Pb2HfZrO6 (R-3) was studied in DFT (r2SCAN), where its onset of strong absorption (10 per μm) equals 3.688 eV, its reflectance at 589 nm equals 18.88 %, its refractive index at 589 nm equals 2.537, its extinction coefficient at 589 nm equals 0.000, its refractive index at 193 nm equals 2.513 and its extinction coefficient at 193 nm equals 1.827.

Within TASK, Be8Se5O3 (Cm) is found to have an onset of strong absorption (10 per μm) of 5.330 eV, a reflectance at 589 nm of 14.38 %, a refractive index at 589 nm of 2.222, an extinction coefficient at 589 nm of 0.000, a refractive index at 193 nm of 3.094 and an extinction coefficient at 193 nm of 0.582.

Within SCAN, ScInCr2O8 (P-3m1) is found to have an onset of strong absorption (10 per μm) of 2.681 eV, a reflectance at 589 nm of 18.80 %, a refractive index at 589 nm of 2.531, an extinction coefficient at 589 nm of 0.000, a refractive index at 193 nm of 2.280 and an extinction coefficient at 193 nm of 1.121.

Within B3PW91, ZrMo2O8 (C2/c) is found to have an onset of strong absorption (10 per μm) of 5.014 eV, a reflectance at 589 nm of 14.17 %, a refractive index at 589 nm of 2.208, an extinction coefficient at 589 nm of 0.000, a refractive index at 193 nm of 2.750 and an extinction coefficient at 193 nm of 1.460.

Within DFT (r2SCAN), BaLuAgS3 (Cmcm) is found to have an onset of strong absorption (10 per μm) of 3.599 eV, a reflectance at 589 nm of 21.54 %, a refractive index at 589 nm of 2.732, an extinction coefficient at 589 nm of 0.005, a refractive index at 193 nm of 2.153 and an extinction coefficient at 193 nm of 1.532.

Within r²SCAN+D3(BJ), InAlO3 (Cmc2_1) is found to have an onset of strong absorption (10 per μm) of 4.593 eV, a reflectance at 589 nm of 8.920 %, a refractive index at 589 nm of 1.852, an extinction coefficient at 589 nm of 0.000, a refractive index at 193 nm of 2.052 and an extinction coefficient at 193 nm of 0.395.

Within DFT-PBEsol, Sc2TaNbO8 (P2) is found to have an onset of strong absorption (10 per μm) of 3.841 eV, a reflectance at 589 nm of 18.45 %, a refractive index at 589 nm of 2.506, an extinction coefficient at 589 nm of 0.000, a refractive index at 193 nm of 1.929 and an extinction coefficient at 193 nm of 1.673.

cubic BAs (F-43m) was studied in GW (G0W0 from HSE06), where its onset of strong absorption (10 per μm) equals 4.107 eV, its reflectance at 589 nm equals 25.75 %, its refractive index at 589 nm equals 3.061, its extinction coefficient at 589 nm equals 0.000, its refractive index at 193 nm equals 5.122 and its extinction coefficient at 193 nm equals 2.472. Measurements on it find a refractive index of 3.29 (zincblende, 298 K).

Within M06-HF, ScAsO4 (P2_1/c) is found to have an onset of strong absorption (10 per μm) of 12.83 eV, a reflectance at 589 nm of 6.123 %, a refractive index at 589 nm of 1.658, an extinction coefficient at 589 nm of 0.000, a refractive index at 193 nm of 1.718 and an extinction coefficient at 193 nm of 0.000.

B8C4Se3S (C2) was studied in DFT-PBEsol, where its onset of strong absorption (10 per μm) equals 3.893 eV, its reflectance at 589 nm equals 27.03 %, its refractive index at 589 nm equals 3.166, its extinction coefficient at 589 nm equals 0.008, its refractive index at 193 nm equals 3.560 and its extinction coefficient at 193 nm equals 2.858.

Within hybrid DFT (HSE06), Pb8Se3Te2S3 (P2/m) is found to have an onset of strong absorption (10 per μm) of 1.710 eV, a reflectance at 589 nm of 49.42 %, a refractive index at 589 nm of 5.459, an extinction coefficient at 589 nm of 1.204, a refractive index at 193 nm of 0.841 and an extinction coefficient at 193 nm of 1.470.

TeO2 (Pmc2_1) was studied in HSE06+D3, where its onset of strong absorption (10 per μm) equals 4.985 eV, its reflectance at 589 nm equals 12.13 %, its refractive index at 589 nm equals 2.069, its extinction coefficient at 589 nm equals 0.000, its refractive index at 193 nm equals 2.554 and its extinction coefficient at 193 nm equals 1.113. When TeO2 (P41212) is measured, the refractive index is 2.27 (at 633 nm).

InGaTe3 (Cmc2_1) was studied in DFT (r2SCAN), where its onset of strong absorption (10 per μm) equals 1.747 eV, its reflectance at 589 nm equals 37.92 %, its refractive index at 589 nm equals 3.948, its extinction coefficient at 589 nm equals 0.977 and its refractive index at 193 nm equals 1.377.

Within hybrid DFT (HSE06), InSb2O4Cl (P4/mmm) is found to have an onset of strong absorption (10 per μm) of 4.127 eV, a reflectance at 589 nm of 16.56 %, a refractive index at 589 nm of 2.372, an extinction coefficient at 589 nm of 0.000, a refractive index at 193 nm of 2.896 and an extinction coefficient at 193 nm of 1.666.

ZnSe (C222) was studied in DFT (r2SCAN), where its onset of strong absorption (10 per μm) equals 3.208 eV, its reflectance at 589 nm equals 27.18 %, its refractive index at 589 nm equals 3.173, its extinction coefficient at 589 nm equals 0.122, its refractive index at 193 nm equals 1.912 and its extinction coefficient at 193 nm equals 2.322. Experimentally, ZnSe (F-43m) has a refractive index of 2.44 (in the infrared).

BaSr3Ge2As4 (P2_1) was studied in HSEsol, where its onset of strong absorption (10 per μm) equals 1.665 eV, its reflectance at 589 nm equals 35.47 %, its refractive index at 589 nm equals 3.665, its extinction coefficient at 589 nm equals 0.976, its refractive index at 193 nm equals 1.508 and its extinction coefficient at 193 nm equals 2.014.